Simulation summary

[binary-encounter-Bethe (BEB) theory on Hartree-Fock orbitals with an ωB97M-V threshold] gaseous SiMe3(O2CH), name: (formato)trimethylsilane (remark: not checked against measurements): σ_max (total electron-impact ionization) = 15.6 Å², incident electron energy at maximum ionization cross section = 80 eV
[binary-encounter-Bethe (BEB) theory on Hartree-Fock orbitals with an ωB97M-V threshold] gaseous WOI2, name: diiodooxotungsten (remark: not checked against measurements; its ionization threshold is unsure; Hartree-Fock's electronic state may differ from DFT's): σ_max (total electron-impact ionization) = 15.0 Å², incident electron energy at maximum ionization cross section = 63 eV
[binary-encounter-Bethe (BEB) theory on Hartree-Fock orbitals with an ωB97M-V threshold] gaseous S(O)H2, name: dihydridooxosulfur (remark: not checked against measurements): σ_max (total electron-impact ionization) = 5.35 Å², incident electron energy at maximum ionization cross section = 81 eV
[binary-encounter-Bethe (BEB) theory on Hartree-Fock orbitals with an ωB97M-V threshold] gaseous ZnMe(NMe2), name: (dimethylamido)(methyl)zinc (remark: not checked against measurements): σ_max (total electron-impact ionization) = 13.9 Å², incident electron energy at maximum ionization cross section = 77 eV
[binary-encounter-Bethe (BEB) theory on Hartree-Fock orbitals with an ωB97M-V threshold] gaseous FeOCl, name: chlorooxoiron (remark: not checked against measurements; its ionization threshold is unsure; Hartree-Fock's electronic state may differ from DFT's; a ground state's spin is unsure): σ_max (total electron-impact ionization) = 7.15 Å², incident electron energy at maximum ionization cross section = 87 eV
[binary-encounter-Bethe (BEB) theory on Hartree-Fock orbitals with an ωB97M-V threshold] gaseous ZnMe(OiPr), name: isopropoxo(methyl)zinc (remark: not checked against measurements): σ_max (total electron-impact ionization) = 15.1 Å², incident electron energy at maximum ionization cross section = 82 eV
[binary-encounter-Bethe (BEB) theory on Hartree-Fock orbitals with an ωB97M-V threshold] gaseous In(allyl)2, name: bis(allyl)indium (remark: not checked against measurements): σ_max (total electron-impact ionization) = 19.6 Å², incident electron energy at maximum ionization cross section = 71 eV
[binary-encounter-Bethe (BEB) theory on Hartree-Fock orbitals with an ωB97M-V threshold] gaseous WCl2Br, name: bromodichlorotungsten (remark: not checked against measurements; Hartree-Fock's electronic state may differ from DFT's): σ_max (total electron-impact ionization) = 14.2 Å², incident electron energy at maximum ionization cross section = 69 eV
[binary-encounter-Bethe (BEB) theory on Hartree-Fock orbitals with an ωB97M-V threshold] gaseous HfCl3(OtBu), name: (tert-butoxo)trichlorohafnium (remark: not checked against measurements; Hartree-Fock's electronic state may differ from DFT's): σ_max (total electron-impact ionization) = 24.1 Å², incident electron energy at maximum ionization cross section = 76 eV
[binary-encounter-Bethe (BEB) theory on Hartree-Fock orbitals with an ωB97M-V threshold] gaseous NH, name: imidogen (remark: not checked against measurements): σ_max (total electron-impact ionization) = 1.98 Å², incident electron energy at maximum ionization cross section = 88 eV
[binary-encounter-Bethe (BEB) theory on Hartree-Fock orbitals with an ωB97M-V threshold] gaseous SiHFCl, name: chlorofluorosilyl radical: σ_max (total electron-impact ionization) = 7.02 Å²
[binary-encounter-Bethe (BEB) theory on Hartree-Fock orbitals with an ωB97M-V threshold] gaseous MoOCl2, name: dichlorooxomolybdenum (remark: not checked against measurements; Hartree-Fock's electronic state may differ from DFT's): σ_max (total electron-impact ionization) = 11.0 Å², incident electron energy at maximum ionization cross section = 78 eV
[binary-encounter-Bethe (BEB) theory on Hartree-Fock orbitals with an ωB97M-V threshold] gaseous Sc(MeCp)2, name: bis(methylcyclopentadienyl)scandium (remark: not checked against measurements; Hartree-Fock's electronic state may differ from DFT's): σ_max (total electron-impact ionization) = 31.3 Å², incident electron energy at maximum ionization cross section = 72 eV
[binary-encounter-Bethe (BEB) theory on Hartree-Fock orbitals with an ωB97M-V threshold] gaseous GeMe3(CH2tBu), name: trimethyl(neopentyl)germane (remark: not checked against measurements): σ_max (total electron-impact ionization) = 25.4 Å², incident electron energy at maximum ionization cross section = 72 eV
[binary-encounter-Bethe (BEB) theory on Hartree-Fock orbitals with an ωB97M-V threshold] gaseous Hf(O)H, name: hydridooxohafnium (remark: not checked against measurements; Hartree-Fock's electronic state may differ from DFT's): σ_max (total electron-impact ionization) = 6.76 Å², incident electron energy at maximum ionization cross section = 68 eV
[binary-encounter-Bethe (BEB) theory on Hartree-Fock orbitals with an ωB97M-V threshold] gaseous VF4, name: vanadium tetrafluoride (remark: not checked against measurements; its ionization threshold is unsure; Hartree-Fock's electronic state may differ from DFT's; a structure keeps a stray imaginary mode): σ_max (total electron-impact ionization) = 6.31 Å², incident electron energy at maximum ionization cross section = 130 eV